DFT results

The (Mg_Si–B_Si) defect complex in 4H-SiC in P63mc, no. 186 (4H, q = -1, C1 defect symmetry) was studied in RPBE at r²SCAN's lattice (remark: the ground state's spin is unsure), where its d_min(B–C) at the defect equals 1.666 angstrom.